DFT results

- Ba3Al2SnO9 in P-3m1: MACE-MPA-0 (machine-learned potential) elastic constant C44 61.79 GPa, ω_max(Γ) of the simulation cell 610.3 1/cm, polycrystalline Poisson's ratio ν (Hill average) 0.280, polycrystalline P-wave velocity 5.984 km/s, transverse acoustic velocity v_T in polycrystalline form 3.310 km/s, Debye characteristic temperature from elastic data 465.4 K
- Ca6PdSb2 in P-62m, bismuth-for-antimony substitution (Bi_Sb), substituted fraction x = 1/6: rMS-RPBEl (remark: doubtful: it includes the strain energy of another functional's geometry) energy of substitution 0.32 eV
- NbCr in Pm-3m, (110) slab, thickness t = 4.3 Å: DFT (LDA) work function Φ 4.28 eV
- ordered HfTe0.5S1.5 in P-3m1: HISS calculated energy band gap 1.01 eV
- K2InBiCl6 in R3: DFT (r2SCAN) length of lattice vector a 7.708 Å, c lattice constant 19.85 Å
- La3Rh2In3 in C2/m, (010) slab, thickness t = 9.6 Å: HSEsol (remark: doubtful: it includes the strain energy of another functional's geometry) E_surf 1.27 J m⁻²
- HMnCl3 in P-1, two-dimensional structure, 1-layer: HISS (remark: not the ground state) electron affinity 2.35 eV
- InGa3PSb3 in Amm2, tin-for-antimony substitution (Sn_Sb) (next to 3 Ga and 1 In), substituted fraction x = 1/12: DFT (PBEsol) calculated energy separation between the highest filled and lowest empty states 0.000 eV
- CrAl2, (001)-cut slab, ca. 12 Å thick, outermost aluminum exchanged for magnesium: DFT (PBEsol) net magnetic moment μ 0.82 μB per atom
- MnPd4 in I4/m, (110) slab, thickness t = 12.9 Å: PBEsol+DMFT (remark: not the ground state) largest paramagnetic-state d-shell local moment at long times 4.183 Bohr magnetons, highest instantaneous on-site magnetic moment of the d electrons 4.250 Bohr magnetons
- Sc4Ge2Sb in I-42d, aluminum-for-germanium substitution (Al_Ge), substituted fraction x = 1/8: SOGGA average DOS within approximately ±0.4 eV of the Fermi level 0.743 states/eV per atom
- Cd2Zn3S4Se in I-4m2: DFT (PBEsol) bulk modulus K 69 GPa
- Ta2RuCo3Ni2 in Cmmm: DFT (r2SCAN) cell volume per atom 12.5 Å^3/atom
- NbNi in P4/mmm, (110) slab, thickness t = 13.4 Å: HSE12s calculated energy band gap 0.00 eV
- RbAu2PSe4 in I222, (001) slab, thickness t = 13.1 Å: DFT (PBEsol) electron affinity 3.90 eV
- Al2S2Se in C2/m: MGGAC average electron effective mass 0.66 m_0
- La2CuAl6Si4 in R-3m, (10-11) surface, 3.6 Å film: DFT (r2SCAN) average nearest-neighbor distance 2.518 Å, film thickness (nucleus to nucleus) 4.817 Å, min. internuclear distance 2.391 Å
- Zr3GeO8 in I-42m, neutral germanium-on-zirconium antisite defect (Ge_Zr) (4-fold site), 24-atom supercell: hybrid DFT (HSE06) calculated largest eigenvalue gap in the neighborhood of the Fermi level 5.556 eV, calculated energy separation between the highest filled and lowest empty states 5.556 eV
- Ta4Mo2ZnGa3 in Amm2: SG4 cell volume per atom 15.7 Å^3/atom
- IrCo14Ni in P4/mmm: r²SCAN+rVV10 average DOS within approximately ±0.4 eV of the Fermi level 0.805 states/eV per atom, electron spin polarization in an energy window around E_F -65.44 %, maximum atom-resolved spin moment 2.004 Bohr magnetons
- Ti2RuNi2Al5 in P4/mmm, cadmium-for-aluminum substitution (Cd_Al) (13-fold site), substituted fraction x = 1/20: DFT (PBEsol) average DOS within approximately ±0.4 eV of the Fermi level 0.637 states/eV per atom
- Pd5AuAl6 in P2/m, silver-for-palladium substitution (Ag_Pd) (site 2 of 3), substituted fraction x = 1/20: DFT (r2SCAN) average DOS within approximately ±0.4 eV of the Fermi level 0.263 states/eV per atom
- CaGeO3 in C2/c, (001) surface, 5.4 Å film: MS0 ionisation energy 6.06 eV
- K3BP2 in C2/c, (110) slab, thickness t = 6.2 Å: DFT (LDA) ionisation energy 3.06 eV